Relaxed structures from a DFT study of an In vacancy near the interface of Al2O3 on In0.5Ga0.5As(110)

They can include metastable forms and reference structures, such as a clean host or a free molecule. Learned potentials proposed many of the starting structures, and made any amorphous part.

A periodic cell (Al120As108Ga60H8In47O180, charge -1), relaxed in HSE06:
523
Lattice="11.849 12.4576 0 -11.849 12.4576 0 0.4713 -0.3127 30.4117" pbc="T T T"
As 1.662 8.214 0.237
As -4.522 8.287 0.168
As 7.405 8.283 0.174
As 1.634 16.579 0.151
As 1.619 20.7 0.196
As -10.211 12.45 0.349
As 1.623 12.42 0.321
As -4 16.6 0.423
As 7.769 16.595 0.448
Ga 3.083 18.646 0.495
Ga 3.186 6.293 0.698
Ga -3.025 6.454 0.664
Ga -2.884 10 0.737
Ga 8.981 10.043 0.722
Ga 8.983 14.345 0.664
Ga -2.75 14.365 0.657
Ga -2.921 18.92 0.669
As 7.683 12.248 0.8
As -4.049 12.257 0.819
Ga -9.105 10.287 0.852
Ga 2.746 10.303 0.869
Ga 2.737 14.544 0.889
Ga -8.998 14.348 1.228
As 1.935 4.166 1.495
H -3.193 12.288 2.073
H 8.483 12.26 2.09
In 0.236 16.59 2.378
In -5.787 8.191 2.488
In 0.299 8.201 2.49
In 6.207 8.338 2.502
In 0.166 12.34 2.514
In -5.647 16.631 2.517
In 0.278 20.694 2.459
As 4.658 6.274 2.63
As -7.444 10.234 2.64
As 4.414 10.258 2.649
In -11.668 12.372 2.555
As -1.339 14.486 2.639
As 4.437 14.578 2.638
In 6.091 16.623 2.554
As 4.418 18.624 2.586
As -1.391 18.663 2.57
As -1.559 1.878 2.716
In -0.388 4.13 2.728
As -1.6 6.369 2.655
As -1.389 10.216 2.662
In 5.822 12.41 2.737
As -7.141 14.464 2.732
As -1.394 22.718 2.659
In -5.864 12.255 2.752
As 1.929 4.131 4.032
Ga 3.208 6.219 4.616
As -4.27 8.266 4.634
As 7.686 8.264 4.647
As 1.717 12.384 4.637
As -4.14 16.562 4.645
As 1.689 16.578 4.595
As 7.639 16.565 4.639
As 1.727 20.69 4.638
As 1.718 8.197 4.676
Ga -8.803 10.329 4.725
Ga -2.824 10.272 4.717
Ga 3.046 10.281 4.729
Ga 9.015 10.344 4.713
As -10.138 12.426 4.68
As -4.176 12.366 4.733
As 7.555 12.376 4.709
Ga -8.692 14.464 4.678
Ga -2.817 14.463 4.67
Ga 3.05 14.501 4.721
Ga 3.116 18.622 4.679
Ga -2.783 18.65 4.659
Ga -2.865 6.23 4.862
Ga 8.946 14.437 4.875
In 0.02 0.155 6.738
As -1.33 2.376 6.703
As -1.319 5.807 6.704
As 4.437 6.141 6.739
In 0.011 8.039 6.718
In 6.032 8.212 6.704
In -5.833 8.268 6.733
As -1.437 10.254 6.738
As -7.409 10.351 6.748
In 0.116 12.358 6.715
As -1.46 14.455 6.735
In -5.789 16.557 6.703
In 0.111 16.553 6.691
In 6.053 16.555 6.732
As -1.459 18.647 6.741
As 4.448 18.627 6.742
In 0.102 20.751 6.695
As -1.441 22.865 6.731
As 4.441 10.295 6.751
In -5.823 12.436 6.785
In 6.006 12.382 6.814
As -7.421 14.513 6.786
As 4.434 14.484 6.769
As 1.501 4.089 8.418
Ga -2.771 6.152 8.67
As 1.684 8.195 8.745
Ga 9.076 14.491 8.673
Ga 2.959 6.032 8.778
As -4.19 8.223 8.766
As 7.643 8.249 8.775
Ga -2.856 10.313 8.769
Ga 3.032 10.268 8.783
Ga 8.991 10.347 8.767
Ga -8.817 10.373 8.781
As -4.213 12.407 8.841
As 1.7 12.381 8.794
As 7.65 12.432 8.832
As -10.157 12.456 8.768
Ga -2.847 14.476 8.805
Ga 3.047 14.475 8.83
Ga -8.889 14.623 8.843
As -4.213 16.549 8.803
As 7.651 16.548 8.794
As 1.683 16.556 8.79
Ga -2.851 18.628 8.808
Ga 3.046 18.641 8.776
As 1.69 20.729 8.771
In 0.187 4.091 10.682
In 0.099 -0.016 10.843
As -1.492 2.059 10.826
As -1.483 6.136 10.831
As 4.431 6.157 10.784
In -5.803 8.237 10.826
In 0.097 8.222 10.826
In 6.022 8.222 10.839
As -7.384 10.328 10.792
As -1.504 10.316 10.837
As 4.463 10.321 10.795
In 6.038 16.549 10.84
As 4.446 18.628 10.808
As -1.505 22.807 10.837
In -5.842 12.436 10.903
In 0.1 12.389 10.868
In 6.026 12.421 10.889
As -7.439 14.493 10.887
As -1.49 14.478 10.884
As 4.423 14.483 10.901
In -5.829 16.549 10.88
In 0.107 16.548 10.889
As -1.481 18.633 10.888
In 0.097 20.734 10.853
Ga 3.087 6.158 12.841
Ga -2.958 10.349 12.838
Ga 8.889 10.354 12.838
As 1.722 4.092 12.868
Ga -2.86 6.158 12.889
As -4.255 8.222 12.94
As 7.581 8.228 12.949
As 1.733 8.251 12.88
Ga -8.708 10.337 12.858
Ga 3.14 10.31 12.862
As -10.12 12.382 12.916
As 1.731 12.364 12.93
Ga -2.892 14.485 12.942
Ga 8.974 14.494 12.879
As 1.748 16.553 12.945
Ga -2.878 18.629 12.946
Ga 3.088 18.642 12.854
As 1.734 20.728 12.896
As -4.29 12.444 13.01
As 7.567 12.451 13.001
Ga -8.762 14.476 12.991
Ga 3.088 14.452 13
As -4.265 16.567 12.989
As 7.581 16.565 12.962
As -1.41 2.06 14.891
As -1.441 6.171 14.949
In 0.077 8.314 14.903
As -1.596 10.289 14.85
As -7.292 10.397 14.884
As 4.552 10.39 14.891
In -0.017 12.344 14.871
In 11.831 12.351 14.854
As -1.403 14.514 14.934
In 0.079 20.786 14.924
As -1.599 22.752 14.852
In 0.179 4.11 14.968
As 4.341 6.164 14.973
In -5.863 8.222 15.023
In 5.973 8.211 15.037
In 5.957 16.548 15.038
In 0.177 16.569 15.024
As -1.433 18.636 14.983
As 4.353 18.633 14.97
As -7.422 14.457 15.143
As 4.433 14.451 15.139
In -5.889 16.548 15.076
In 6.22 12.448 15.296
In -5.633 12.457 15.308
Ga 2.576 6.453 16.694
Ga -8.86 10.289 16.738
Ga 2.975 10.275 16.739
Ga 2.591 18.91 16.692
Ga -2.917 10.286 16.928
Ga 8.928 10.277 16.931
As -10.261 12.358 16.92
As 1.598 12.362 16.924
As -3.982 16.344 16.94
As 7.848 16.355 16.908
Ga -2.862 6.067 16.952
Ga -9.068 14.476 17.009
Ga 2.789 14.482 17.008
Ga -2.855 18.518 16.989
As 1.318 8.466 17.134
Ga 9.448 14.322 17.133
As 1.342 20.928 17.142
As -4.294 8.101 17.161
As 7.553 8.092 17.17
Ga -2.357 14.313 17.202
As 1.444 4.239 17.3
As 1.466 16.704 17.324
As -4.04 12.466 17.439
As 7.804 12.462 17.432
H 3.899 10.341 18.032
H -7.925 10.379 18.023
H 7.106 16.435 18.224
O 3.561 6.638 18.331
O -1.52 9.973 18.302
H -4.733 16.439 18.251
O 3.573 19.093 18.329
O -1.523 22.409 18.302
O -1.162 2.722 18.39
O -1.121 15.227 18.427
O -1.921 5.509 18.808
O -1.905 17.982 18.842
O -8.462 13.903 18.896
O 3.39 13.908 18.894
Al -0.623 4.324 18.95
Al -0.577 16.83 19.027
O -1.406 12.894 19.099
O 10.43 12.857 19.119
O -6.877 16.52 19.14
O 4.976 16.517 19.138
Al -0.859 11.32 19.219
Al 10.994 11.294 19.218
Al -9.755 12.585 19.278
Al 2.094 12.6 19.284
Al 3.779 5.284 19.403
Al 3.786 17.738 19.4
Al 3.858 7.853 19.567
Al -4.808 8.439 19.613
Al 7.035 8.439 19.619
O -6.684 9.023 19.587
O 5.164 9.027 19.593
Al 3.863 20.304 19.57
Al -2.11 9.094 19.738
O -3.801 9.864 19.704
O 8.045 9.863 19.698
O 0.8 11.17 19.74
Al -2.116 21.541 19.743
O 0.804 23.605 19.735
Al -0.723 1.768 19.924
O -3.085 7.649 19.858
Al -0.711 14.248 19.947
O -3.096 20.104 19.881
Al -7.836 15.133 19.986
Al 4.015 15.135 19.987
O -5.582 11.561 20.077
O 6.269 11.56 20.075
O 2.779 4.073 20.233
Al -2.851 6.014 20.224
O 2.783 16.535 20.237
O 1.084 1.344 20.252
Al -6.992 10.608 20.338
Al 4.857 10.613 20.346
O -8.644 11.281 20.266
O 3.208 11.296 20.269
O 1.091 13.816 20.265
Al -2.854 18.47 20.251
O 2.314 8.392 20.358
O -5.923 14.753 20.422
O 5.934 14.753 20.419
Al -5.623 16.472 20.398
Al 6.232 16.471 20.395
O 0.745 18.178 20.447
O 2.309 20.825 20.359
O -4.504 5.376 20.528
O 0.785 5.76 20.475
O 4.519 6.501 20.514
O -4.509 17.833 20.54
O 4.527 18.954 20.512
Al 1.902 10.123 20.552
Al 1.902 22.56 20.551
O -0.922 3.593 20.654
O -0.569 8.527 20.7
O -0.922 16.053 20.703
O -0.569 20.971 20.697
O -1.781 10.718 20.782
O 10.068 10.695 20.787
Al -3.745 11.195 20.773
Al 8.109 11.191 20.771
Al -5.536 13.129 20.764
Al 6.32 13.128 20.758
Al 0.818 7.424 20.939
Al 0.804 19.853 20.919
O -3.81 12.977 21.127
O 8.044 12.972 21.124
O -5.148 7.941 21.391
O 6.692 7.942 21.397
Al 1.675 4.631 21.492
Al 1.667 17.075 21.494
Al 5.928 6.32 21.601
Al 5.936 18.776 21.599
O -1.184 13.664 21.707
O 10.668 13.674 21.701
O -8.312 14.589 21.671
O 3.541 14.589 21.67
Al 1.841 1.785 21.767
O -2.01 5.926 21.84
Al 1.845 14.242 21.787
O -6.412 16.961 21.92
O 5.446 16.958 21.919
O -2.016 18.377 21.868
Al -0.671 9.939 21.986
Al -0.665 22.383 21.988
O -6.872 10.181 22.113
O 4.979 10.189 22.122
O -6.609 12.866 22.085
O 5.255 12.87 22.085
Al -1.616 4.192 22.183
O 1.188 9.955 22.162
Al -2.841 13.864 22.241
Al 9.011 13.867 22.233
Al -1.624 16.643 22.228
O 1.194 22.409 22.165
O -4.096 10.482 22.406
O 7.753 10.478 22.405
O 1.128 3.201 22.497
Al -5.393 9.249 22.547
O 1.136 15.658 22.517
Al 6.452 9.249 22.553
O -3.104 15.598 22.614
O 8.755 15.604 22.591
O 2.624 17.889 22.731
O 0.578 19.545 22.734
O 2.621 5.426 22.752
O 0.578 7.112 22.758
Al -1.219 7.152 22.983
O -10.441 12.973 22.959
O 1.409 12.96 22.959
Al -7.035 14.424 22.99
Al 4.817 14.429 22.984
Al -1.212 19.601 23.001
Al -0.385 12.877 23.063
Al 11.461 12.875 23.051
O 5.19 6.591 23.172
O -1.437 8.877 23.196
Al -7.094 11.603 23.242
O 5.191 19.049 23.167
O -1.419 21.329 23.21
Al 4.323 5.026 23.343
O -0.807 11.237 23.306
O 11.043 11.237 23.299
Al 4.763 11.612 23.25
Al 4.321 17.484 23.336
O -0.716 4.392 23.678
Al 1.959 9.656 23.724
O -2.911 12.891 23.72
O 8.941 12.894 23.714
O -0.714 16.831 23.717
Al 1.967 22.119 23.728
O 2.894 8.179 23.849
O 2.893 20.638 23.841
Al 1.965 6.617 23.935
Al 7.96 11.383 23.95
O -5.405 14.421 23.892
O 6.458 14.44 23.879
Al 1.967 19.074 23.921
Al -3.898 11.386 23.957
O -7.577 15.867 24.04
O 4.277 15.87 24.041
O -8.645 10.9 24.14
O 3.19 10.904 24.133
Al -4.255 15.752 24.115
Al 7.614 15.77 24.094
O -5.709 8.724 24.179
O 6.137 8.727 24.188
O -5.599 11.688 24.197
O 6.264 11.701 24.205
O -7.774 13.2 24.162
O 4.09 13.192 24.151
Al 0.451 2.995 24.253
Al 0.471 15.443 24.295
O -0.668 1.555 24.361
Al 4.53 7.643 24.408
O -0.667 14.01 24.376
Al 4.529 20.102 24.402
Al -9.515 13.039 24.483
Al 2.349 13.007 24.48
O -1.733 6.7 24.605
Al -1.133 10.035 24.604
O -1.725 19.15 24.617
Al -1.124 22.502 24.609
O -4.936 17.195 24.672
O 6.94 17.213 24.65
O 3.609 6.023 24.923
O 0.694 9.674 24.92
O 3.603 18.482 24.911
O 0.701 22.153 24.924
O 2.046 2.254 24.975
O -2.981 10.284 24.964
O 8.877 10.288 24.964
O 2.064 14.683 24.954
Al -0.627 5.339 25.227
Al 6.037 13.167 25.246
Al -2.34 13.737 25.228
Al 9.51 13.741 25.224
Al -5.844 13.125 25.277
O 8.829 15.38 25.34
Al -0.609 17.785 25.257
O 0.912 6.367 25.413
O -3.03 15.371 25.352
O 0.909 18.85 25.392
Al -8.145 15.237 25.57
Al 3.691 15.236 25.568
O 0.199 3.831 25.813
Al -5.294 8.501 25.897
Al 6.555 8.495 25.904
O 0.252 16.293 25.852
Al -8.526 11.047 25.975
Al 3.307 11.016 25.975
O -9.795 12.282 26.043
O 2.047 12.253 26.038
O -4.132 12.923 25.962
O 7.732 12.95 25.957
O -4.32 7.005 26.067
Al -2.571 7.025 26.145
O -7.025 8.171 26.12
O 4.825 8.153 26.13
O -4.319 19.457 26.074
Al -2.569 19.477 26.151
O 4.915 11.411 26.31
O -6.919 11.477 26.31
O 5.016 14.246 26.323
O -6.834 14.258 26.34
Al -4.998 17.759 26.3
Al 6.853 17.763 26.281
O -1.076 10.289 26.38
O -1.067 22.786 26.386
Al 3.793 5.608 26.65
Al 3.783 18.065 26.641
O 2.996 3.983 26.728
O -1.627 5.652 26.748
O 2.997 16.438 26.731
O 2.515 9.693 26.827
Al 0.651 9.922 26.776
Al -2.865 10.091 26.786
Al 8.987 10.094 26.784
O -1.643 18.097 26.755
O 2.527 22.183 26.823
Al 0.663 22.409 26.776
O -4.712 9.814 26.915
O 7.143 9.804 26.922
O -1.763 13.867 26.877
O 10.109 13.887 26.867
Al 1.308 3.648 27.144
O 5.379 5.434 27.102
Al 8.984 15.498 27.147
O 5.376 17.889 27.067
Al 1.185 19.273 27.137
Al 1.184 6.777 27.166
Al -2.861 15.499 27.154
O -2.404 8.357 27.278
Al 1.327 16.119 27.252
O -2.386 20.823 27.268
O 2.9 6.948 27.446
O 2.902 19.424 27.424
Al 3.737 8.555 27.512
O -4.111 16.756 27.487
O 7.734 16.755 27.473
Al 3.741 21.027 27.507
O 0.304 8.241 27.592
O 0.312 20.737 27.577
Al -6.089 10.733 27.683
Al 5.751 10.709 27.686
Al -3.922 12.792 27.725
Al 7.91 12.791 27.72
Al -10.083 12.799 27.822
Al 1.756 12.765 27.817
O 0.946 14.423 27.81
O 0.954 2.023 27.871
O 0.751 17.724 27.941
O 0.765 5.196 27.975
O 0.5 11.441 27.955
O -2.769 11.459 27.974
O 9.072 11.471 27.963
O 0.517 23.937 27.965
Al 4.956 13.649 28.068
Al -6.883 13.669 28.091
O 3.391 12.995 28.237
Al -0.759 14.304 28.236
Al -0.773 1.857 28.251
O -1.457 3.503 28.32
Al -0.993 5.197 28.337
O -5.562 12.332 28.297
O 6.277 12.318 28.278
O -8.456 13.022 28.251
O -3.798 14.439 28.274
O 8.049 14.438 28.267
O -1.436 15.956 28.302
Al -0.983 17.659 28.342
O 4.751 9.546 28.484
O -7.105 9.581 28.468
Al -1.194 8.232 28.614
Al -1.176 20.71 28.612
Al -1.122 11.465 28.788
Al 10.724 11.487 28.762
Al 6.951 15.766 28.845
Al -4.882 15.768 28.86
O -6.407 15.034 29.015
O 5.435 15.012 28.994
O -1.336 6.585 29.34
O -1.322 19.06 29.335
O -1.257 9.79 29.479
O -1.139 13.155 29.492
O 10.695 13.156 29.493
O -1.249 22.28 29.464
H 4.619 18.345 29.745
H 4.352 5.497 29.792
